amorphous indium gallium zinc oxide with an atomic ratio of In:Ga:Zn = 2:1:3, In atom (with a share of the trapped electrons; neighbours O at 2.08, 2.21, 2.22 and 2.32 Å; nearest metal Zn at 2.71 Å; 2.45 Å from the defect) at an O vacancy holding one H (charge -1; as H on metal; the missing O was bonded to 2 In and 1 Ga; nearest metals Ga at 2.0 Å, In at 2.4 Å, In at 2.4 Å, Zn at 3.1 Å and Ga at 3.1 Å)
functional: LAK on r²SCAN geometries
remark: such values missed their lab check, which had only other elements; a learned potential made the glass; it may ionize in a larger cell; metals trap two of the electrons, and in HSE06 such forms are almost never as stable as charge +1; includes a lasting rearrangement of the glass
quadrupole coupling constant C_Q of ¹¹⁵In: -167 MHz
η (EFG): 0.64

a-Ga-Zn-O (cation ratio Ga:Zn = 2:1), O atom (bonded to 2 Ga and 2 Zn; 2.74 Å from the defect) at an O vacancy holding one H (charge -1; as H on metal; the missing O was bonded to 3 Ga; nearest metals Ga at 1.5 Å, Ga at 1.7 Å, Ga at 2.1 Å, Zn at 3.6 Å and Ga at 3.6 Å)
functional: DFT (r2SCAN)
remark: not checked against measurements; a learned potential made the glass; metals trap two of the electrons; without the cell's charged background, about 0.2 eV higher per unit of positive charge; with the core hole its sign may differ
initial-state O 1s core-level binding energy shift relative to the O average in the defect-free film: -0.09 eV
initial-state contribution to the O 1s binding energy shift, referenced to the same atom with no defect present: -0.04 eV

α-cristobalite SiO2 (101) slab, NH2 coverage 4.9 nm⁻², etch step (*O)3SiF + HF(g) + HF(g) → (*O)2SiF2 + *OH + HF(g) (HF breaking the Si-O back bond, with a second HF as the proton's relay), lateral cell size: 1.63 nm²
functional: HSE06-D3(BJ)//r²SCAN+rVV10
remark: the surface is metastable, as it has a lower form
calculated Eg of the thin slab before reaction, surface states included: 5.92 eV
E_HOMO − E_vac of the slab before reaction: -6.62 eV
E_LUMO − E_vac of the slab before reaction: -0.70 eV
calculated Eg (thin slab with surface states, after the step, any gaseous product desorbed): 5.99 eV
position of the slab's highest occupied electronic level after the step and loss of any gaseous product (vacuum level set to zero): -6.78 eV
E_LUMO of the reacted slab (E_vac = 0, any gas product removed): -0.80 eV

amorphous In-Ga-Zn oxide (In:Ga:Zn = 2:3:1), In atom (neighbours O at 1.99, 2.09, 2.13, 2.32 and 2.36 Å; nearest metal Zn at 3.10 Å; 4.96 Å from the defect) at an O vacancy with one H 2.3 Å away (charge 0; as H on metal; the missing O was bonded to 2 Ga and 1 Zn; the metals nearest to the vacant site are Ga at 1.6 Å, Zn at 2.6 Å, Ga at 2.9 Å, Zn at 3.4 Å and Ga at 3.4 Å)
functional: HSE06 on r²SCAN geometries
remark: not checked against measurements; a learned potential made the glass; this method's Ga and In couplings were 30 to 70% too small in two measured radicals; the isotropic part lacks core polarization; this form is never the stable one in HSE06
A_iso(¹¹⁵In): 19.4 MHz
smallest-magnitude eigenvalue of the In-115 hyperfine matrix: 19.1 MHz
¹¹⁵In hyperfine coupling tensor principal component (intermediate in magnitude): 19.3 MHz
¹¹⁵In hyperfine coupling tensor principal component (largest in magnitude): 19.7 MHz

clean RuO2(110), etch step CF4(g) → CF3 (on 1 Ru) + F (on 1 Ru), where the CF3 is held only through its F, with no bond from its C to the surface (CF4 breaking its C-F bond), in-plane supercell area: 1.18 nm2
functional: r²SCAN+rVV10
remark: not checked against measurements; r2SCAN+rVV10's magnetism here may be an artefact
E(TS) − E(adsorbed state): 1.55 eV
saddle-point energy relative to the separated reactants: 1.03 eV
highest overall barrier between any state and a later state on the energy profile: 1.55 eV

gallium arsenide, Au substitutional on Ga, charge +1, spin 3/2, about C3v symmetry, nucleus: As with 4 Ga at 2.45 to 2.46 Å, 6.21 Å from the atom with the most spin, mean of 3 alike
functional: hybrid DFT (HSE06)
remark: the ground state is unsure; the isotropic part lacks core polarization; in a test radical the isotropic part was over 25% off the all-electron value
smallest-magnitude principal value of the ⁷⁵As hyperfine tensor: 6.36 MHz
⁷⁵As principal hyperfine coupling constant of intermediate magnitude: 6.68 MHz
largest-magnitude principal value of the ⁷⁵As hyperfine tensor: 20.3 MHz

indium phosphide, B substitutional on In adjacent to interstitial H, charge -1, atom: B with 1 H at 1.21 Å and 3 P at 2.05 Å, part of the defect
functional: PBEsol ΔSCF on r²SCAN geometries
remark: such values missed their lab check, which had only other elements; one k-point can split like atoms by about 0.3 eV
B 1s core-level binding energy shift relative to substitutional B on the In site in charge state 0: -1.19 eV

beta-Si3N4 (P63/m), C on Si's site next to a vacancy of N, on the N site with 3 Si neighbours at a mean 1.74 Å, net spin 1 μB at charge 0 and 0 μB at charge -1, in a metastable form at charge 0
functional: HSE06 + one-dimensional multiphonon theory
remark: such values missed their lab check badly, and real capture can be far faster
direct MPE electron capture cross section at 300 K (initial charge 0): 6.1e-18 cm²
direct MPE electron capture cross section at 150 K (initial charge 0): 6.1e-18 cm²
direct MPE electron capture cross section at 450 K (initial charge 0): 9.4e-18 cm²
direct multiphonon electron capture coefficient at 300 K for the defect in charge state 0: 8.5e-11 cm³/s
Ea of the electron capture cross section around 300 K, defect initially in charge state 0: 0.02 eV

trisilylamine adsorbed on aminated monoclinic HfO2(001), with 3.8 bridging NH2 and 3.8 bridging OH per nm², non-dissociative adsorption, θ = 0.95 nm⁻²
functional: HSE06-D3//r²SCAN+rVV10
remark: not checked against measurements; the surface is metastable, as it has a lower form
adsorption energy E_ads (negative = exothermic): -1.05 eV

O-site Cl dopant in a-InGaZnO4, site-averaged value
functional: HISS
remark: a learned potential made the glass; not checked against measurements; some of its traps are shallow in r2SCAN, and may ionise in a larger cell
(+/-) CTL below the CBM: -0.48 eV

gallium nitride, Li substitutional on Ga adjacent to interstitial F, total spin moment of 1 μB in the -2 charge state and 0 μB in the -3 charge state
functional: HISS
remark: the pair isn't bound at some charges; such values missed their lab check
free-to-bound emission linewidth at 0 K (hole capture in charge state -3): 0.49 eV

alpha-alumina (#167), Hf substitutional on Al adjacent to a Hf substitutional on Al, net charge 0, total spin 1, approximate point group Ci
functional: PBEsol on HSE06 geometries
remark: the ground state is unsure
total spin-up minus spin-down population of the Al atoms: 0.07 electrons
total spin-up minus spin-down population of the Hf atoms: 1.33 electrons
total spin-up minus spin-down population of the O atoms: 0.60 electrons

beta-gallium oxide, Ti substitutional on Ga adjacent to the O vacancy, with the Ga site 6-coordinated by O (⟨d⟩ = 2.00 Å) and the O site 3-coordinated by Ga (⟨d⟩ = 1.87 Å), net spin moment 0 μ_B at q = +1, 1 μ_B at q = 0
functional: DFT (r2SCAN)
remark: the pair isn't bound at some charges; the host also self-traps holes; from an extrapolated curve; such barriers missed their lab check, and real ones can be far lower
Marcus barrier for hole capture in charge state 0: 0.75 eV

a-Ga-Zn-O (cation ratio Ga:Zn = 1:5), O atom (of a hydroxyl; neighbours Zn at 1.94 Å (which has 4 O), Zn at 2.01 Å (4 O), Zn at 2.10 Å (4 O); H at 0.994 Å; 0.99 Å from the defect) at interstitial H (charge +1; as a hydroxyl; nearest metals Zn at 2.5 Å, Ga at 2.5 Å, Zn at 2.5 Å, Zn at 2.6 Å and Zn at 2.7 Å)
functional: r²SCAN ΔSCF
remark: a learned potential made the glass; without the cell's charged background, about 0.2 eV higher per unit of positive charge
O 1s binding energy relative to the average for oxygen in the defect-free film: 1.08 eV

MgO (Fm-3m), Zr on Mg's site, charge +1, spin 1/2, about D4h symmetry, nucleus: O with 5 Mg at 2.06 to 2.14 Å and 1 Zr at 2.18 Å, 2.18 Å from the atom with the most spin, mean of 4 alike
functional: hybrid DFT (HSE06)
¹⁷O A-tensor eigenvalue of smallest magnitude: 6.24 MHz
¹⁷O HFC principal value Aii (second largest in magnitude): 6.43 MHz
oxygen-17 hyperfine interaction tensor eigenvalue farthest from zero: -14.3 MHz
core-polarisation term of the isotropic ¹⁷O HFCC: 4.03 MHz

first transition state in the aqueous cleavage of the Hf-O bond of Hf(OH)3-OAl(OH)2(H2O) (a cluster model of doped or mixed HfO2) by H2O2 (keeping its O-O bond), 3 further explicit waters, etchant at 1 mol/L, a path on which the metal first binds the new group; at this point: Hf-O forms
functional: B3LYP-D4/C-PCM
incipient Hf–O bond length: 3.028 angstrom

Mg-substituted AlP (F-43m, 1.56% Mg occupancy on the Al site, 3.8×10²⁰ cm⁻³), periodic dopants in charge state q = 0, undoped lattice parameters from r2SCAN, w/o SOC
functional: TASK on r²SCAN geometries
remark: not checked against measurements
Fermi level position below the valence band maximum: 0.072 eV
conduction band edge energy measured from the Fermi level: 2.520 eV

substitutional bismuth on an tantalum site in a-Ru50Ta50, sample mean, one value per site
functional: DFT (r2SCAN)
remark: a learned potential made the glass
electrons lost by Bi according to Bader charge analysis: -0.10 e
Bader region volume of the Bi atom: 20.6 Å³
magnetic moment of Bi: 0 μB
minimum interatomic distance to Bi: 2.74 angstrom

free-standing (110) slab of monoclinic (P21/c) Hf0.5Zr0.5O2 with 8 cation layers, Hf/Zr in alternate layers, double-sided adsorption, 1 NH3 per side, cell area 38 Å²
functional: PBEsol on r²SCAN+rVV10 geometries
remark: not checked against measurements; sensitive to the arrangement of H
abs(E_vac(top face) − E_vac(bottom face)): 0.16 eV

Cu(CH3N(CH2)CH2CH(CH3)O)* ⟶ Cu* + CH3N(CH2)CH2CH(CH3)O* over the mixed Al/Cu termination of θ-phase CuAl2(101)
functional: r²SCAN+rVV10//rev-vdW-DF2
remark: this method puts whole depositions too far uphill; the surface itself rearranges
energy of reaction with all species adsorbed separately: 0.13 eV

InF3 (01-12), ligand transfer F* + BBr3 → Br* + BFBr2, which hands Br to a top In atom (originally bonded to 6 F), in-plane supercell area: 1.17 nm2
functional: rev-vdW-DF2//r²SCAN+rVV10
remark: not checked against measurements; includes a rearrangement after desorption
reaction energy of the product desorption step: -0.03 eV

[WO(C2H3O2)(OH)2(H2O)2] (solvent: water), distorted octahedral, doublet, ligand bound by 1 carboxyl O; ligand, in any protonation state: acetate
functional: ωB97M-V/SMD//B3LYP-D4 with no outer waters
atomic spin population of tungsten: 0.97

vacant Ga site holding 3 added H near the interface between amorphous SiO2 and the amorphous InGaZnO4 beneath it, a-InGaZnO4 side of interface 1, d = 2.6 Å
functional: DFT (r2SCAN)
remark: one site in one model; this method missed its lab check
O–H bond length in charge state 0: 0.967 angstrom
harmonic O-H stretching-mode wavenumber (q = 0): 3733 cm^-1
anharmonic O-H stretch wavenumber, charge state 0: 3556 cm^-1
harmonic ν(O-D) at q = 0: 2718 cm^-1
anharmonic O-D stretch wavenumber at charge state 0: 2623 cm^-1

single Ta adatom on the Os(0001) surface
functional: r²SCAN+rVV10
remark: this method missed its lab check on barriers
hopping diffusion barrier E_hop along the lowest-barrier direction: 0.597 eV